Computed values

- clean GaAs(111)A-2×2, neutral Cd atom on Ga's site, 1.66 nm² cell: r2SCAN+rVV10 average bond length between Cd in the outermost atomic layer and its host neighbors 2.59 Å, mean distance from Cd in the third atomic layer to its bonded host neighbours 2.64 Å, average bond length between Cd and its host neighbors in the fifth atomic layer 2.57 Å